| crystal | space group | functional | remark | highest-frequency Γ mode without LO–TO splitting [cm⁻¹] |
|---|---|---|---|---|
| Sc3InN4 | P4/mmm | PW91 | without LO-TO splitting | 603 |
| NaLaTi2O6 | Imm2 | MACE-MPA-0 (machine-learned potential) | without LO-TO splitting | 802 |